{"compound": "ordered InAs0.25P0.75", "space_group": "P-43m, cubic", "method": "r²SCAN", "rate of change of band-gap energy with temperature at room temperature [meV/K]": -0.31, "band gap ZPR [meV]": -61, "vibrational correction to the energy gap at room temperature including zero-point motion [meV]": -122, "thermal shift of the energy gap on going from 0 to 300 K [meV]": -61, "average electronic contribution to the dielectric constant": 10.30}
{"compound": "ordered Hf0.25Zr0.75O2", "space_group": "I-42m, tetragonal", "method": "r²SCAN", "thermal expansion contribution to the band gap temperature coefficient at room temperature [meV/K]": -0.07, "lattice expansion contribution to the zero-point renormalization of the band gap [meV]": -27, "band gap shift at room temperature due to zero-point and thermal lattice expansion [meV]": -38}